Computed values

* In2O3 with an amorphous structure, O atom (bonded to 3 In; 3.89 Å from the defect) at interstitial H (charge +1; as a hydroxyl; nearest metals In at 2.6 Å, In at 2.7 Å, In at 3.1 Å, In at 3.3 Å and In at 3.4 Å): LAK on r2SCAN geometries (remark: such values missed their lab check; a learned potential made the glass; includes a lasting rearrangement of the glass) ¹⁷O quadrupole coupling C_Q (eQV_zz/h) 4.91 MHz
* amorphous ternary oxide containing gallium and zinc in a mole ratio of 5 to 1, O atom (bonded to 2 Ga and 1 Zn; 3.58 Å from the defect) at interstitial H (charge +1; as a hydroxyl; nearest metals Ga at 2.3 Å, Ga at 2.8 Å, Ga at 2.9 Å, Zn at 2.9 Å and Ga at 3.1 Å): HSE06 on r2SCAN geometries (remark: such values missed their lab check; a learned potential made the glass) ¹⁷O quadrupole coupling C_Q (eQV_zz/h) 5.59 MHz
* amorphous In-Ga-Zn-O (In:Ga:Zn = 1:3:6), O atom (bonded to 1 Ga and 2 Zn; 2.52 Å from the defect) at interstitial H (charge -1; as a hydroxyl; nearest metals Ga at 2.3 Å, Zn at 2.3 Å, Zn at 2.6 Å, Zn at 2.7 Å and Zn at 2.8 Å): LAK on r2SCAN geometries (remark: such values missed their lab check; a learned potential made the glass; metals trap two of the electrons, and in HSE06 such forms are almost never as stable as charge +1) ¹⁷O quadrupole coupling C_Q (eQV_zz/h) 4.22 MHz
* amorphous ternary oxide containing gallium and zinc in a mole ratio of 2 to 1, O atom (bonded to 3 Ga; 2.79 Å from the defect) at interstitial H (charge -1; as H on metal; nearest metals Ga at 1.5 Å, Zn at 2.2 Å, Ga at 2.7 Å, Ga at 3.2 Å and Zn at 3.7 Å): DFT (r2SCAN) (remark: such values missed their lab check; a learned potential made the glass; usually not the lowest form at this charge) ¹⁷O quadrupole coupling C_Q (eQV_zz/h) 5.49 MHz, quadrupolar asymmetry parameter η_Q 0.41
* amorphous ternary oxide containing gallium and zinc in a mole ratio of 1 to 1, O atom (bonded to 1 Ga and 2 Zn; 2.89 Å from the defect) at an O vacancy with one H 2.5 Å away (charge -1; as H on metal; the missing O was bonded to 1 Ga and 2 Zn; the metals nearest to the vacant site are Ga at 1.6 Å, Zn at 1.7 Å, Zn at 2.2 Å, Ga at 2.9 Å and Ga at 3.3 Å): HSE06 on r2SCAN geometries (remark: such values missed their lab check; a learned potential made the glass; metals trap two of the electrons; the sign means little, as η is near 1) ¹⁷O quadrupole coupling C_Q (eQV_zz/h) 5.39 MHz
* a-InGaZnO4 (cooling rate 3 K/ps), O atom (bonded to 2 Ga and 2 Zn; to 1 Ga and 2 Zn without the defect; 2.81 Å from the defect) at an O vacancy holding two H (charge +2; as one H on metal and a hydroxyl; the missing O was bonded to 2 In and 2 Zn; nearest metals In at 2.1 Å, In at 2.1 Å, Zn at 2.2 Å, Zn at 2.5 Å and Ga at 3.4 Å): DFT (r2SCAN) (remark: such values missed their lab check; a learned potential made the glass) ¹⁷O quadrupole coupling C_Q (eQV_zz/h) 1.75 MHz, quadrupolar asymmetry parameter η_Q 0.23
* amorphous In-Ga oxide (In:Ga = 2:1), O atom (bonded to 4 In; 2.55 Å from the defect) at interstitial H (charge -1; as H on metal; nearest metals In at 1.8 Å, In at 2.0 Å, In at 3.0 Å, In at 3.4 Å and Ga at 3.5 Å): HSE06 on r2SCAN geometries (remark: such values missed their lab check; a learned potential made the glass; usually not the lowest form at this charge; includes a lasting rearrangement of the glass) ¹⁷O quadrupole coupling C_Q (eQV_zz/h) 1.92 MHz
* amorphous In-Ga-Zn-O (In:Ga:Zn = 2:1:3), O atom (bonded to 2 In and 1 Zn at 1.97 to 2.18 Å), defect-free, quenched sample 5: r2SCAN with semicore states (remark: such values missed their lab check; a learned potential made the glass) ¹⁷O quadrupole coupling C_Q (eQV_zz/h) 3.36 MHz
* amorphous In-Ga-Zn-O (In:Ga:Zn = 1:4:1), O atom (bonded to 2 Ga and 1 Zn; 3.12 Å from the defect) at interstitial H (charge -1; as a hydroxyl; nearest metals Zn at 2.3 Å, Ga at 2.3 Å, In at 2.5 Å, Ga at 2.8 Å and Ga at 3.0 Å): DFT (r2SCAN) (remark: such values missed their lab check; a learned potential made the glass; metals trap two of the electrons, and in HSE06 such forms are almost never as stable as charge +1) ¹⁷O quadrupole coupling C_Q (eQV_zz/h) 5.60 MHz, quadrupolar asymmetry parameter η_Q 0.25
* amorphous ternary oxide containing indium and zinc in a mole ratio of 2 to 1, O atom (bonded to 4 In; 2.66 Å from the defect) at an O vacancy holding two H (charge +2; as one H on metal and a hydroxyl; the missing O was bonded to 4 In; nearest metals In at 1.9 Å, In at 2.0 Å, In at 2.4 Å, In at 2.6 Å and In at 3.3 Å): DFT (r2SCAN) (remark: such values missed their lab check; a learned potential made the glass; includes a lasting rearrangement of the glass) ¹⁷O quadrupole coupling C_Q (eQV_zz/h) -2.11 MHz, quadrupolar asymmetry parameter η_Q 0.61
* amorphous ternary oxide containing indium and zinc in a mole ratio of 1 to 3, O atom (bonded to 4 Zn; 3.04 Å from the defect) at an O vacancy holding two H (charge 0; as two H on metals; the missing O was bonded to 1 In and 3 Zn; nearest metals In at 2.0 Å, Zn at 2.1 Å, Zn at 2.1 Å, Zn at 2.3 Å and In at 3.3 Å): LAK on r2SCAN geometries (remark: such values missed their lab check; a learned potential made the glass) ¹⁷O quadrupole coupling C_Q (eQV_zz/h) 2.18 MHz
* Ga2O3 with an amorphous structure, O atom (bonded to 3 Ga; 3.84 Å from the defect) at an O vacancy holding one H (charge +1; as H on metal; the missing O was bonded to 3 Ga; nearest metals Ga at 1.7 Å, Ga at 1.9 Å, Ga at 2.3 Å, Ga at 3.0 Å and Ga at 3.7 Å): LAK on r2SCAN geometries (remark: such values missed their lab check; a learned potential made the glass) ¹⁷O quadrupole coupling C_Q (eQV_zz/h) 5.20 MHz
* amorphous In-Ga-Zn-O (In:Ga:Zn = 3:1:1), O atom (bonded to 3 In and 1 Zn at 2.06 to 2.26 Å), defect-free, quenched sample 6: LAK on r2SCAN geometries (remark: such values missed their lab check; a learned potential made the glass) ¹⁷O quadrupole coupling C_Q (eQV_zz/h) 2.05 MHz
* amorphous ternary oxide containing indium and gallium in a mole ratio of 1 to 2, O atom (bonded to 1 In and 2 Ga; 2.55 Å from the defect) at an O vacancy with one H 2.3 Å away (charge -1; as H on metal; the missing O was bonded to 1 In and 3 Ga; the metals nearest to the vacant site are Ga at 1.6 Å, Ga at 1.7 Å, Ga at 2.3 Å, In at 2.7 Å and Ga at 3.3 Å): HSE06 on r2SCAN geometries (remark: such values missed their lab check; a learned potential made the glass; metals trap two of the electrons, and in HSE06 such forms are almost never as stable as charge +1) ¹⁷O quadrupole coupling C_Q (eQV_zz/h) 5.63 MHz
* amorphous Ga-Zn oxide (Ga:Zn = 1:5), O atom (bonded to 1 Ga and 3 Zn; 3.31 Å from the defect) at an O vacancy holding one H (charge +1; as H on metal; the missing O was bonded to 1 Ga and 3 Zn; nearest metals Zn at 1.9 Å, Ga at 2.0 Å, Zn at 2.0 Å, Zn at 2.4 Å and Zn at 3.1 Å): DFT (r2SCAN) (remark: such values missed their lab check; a learned potential made the glass; the sign means little, as η is near 1) ¹⁷O quadrupole coupling C_Q (eQV_zz/h) -3.31 MHz, quadrupolar asymmetry parameter η_Q 0.95
* amorphous In-Ga oxide (In:Ga = 1:5), O atom (bonded to 3 Ga; 3.66 Å from the defect) at interstitial H (charge -1; as a hydroxyl; nearest metals Ga at 2.3 Å, Ga at 2.5 Å, Ga at 2.6 Å, Ga at 2.7 Å and Ga at 2.9 Å): LAK on r2SCAN geometries (remark: such values missed their lab check; a learned potential made the glass; metals trap two of the electrons, and in HSE06 such forms are almost never as stable as charge +1; includes a lasting rearrangement of the glass) ¹⁷O quadrupole coupling C_Q (eQV_zz/h) 4.84 MHz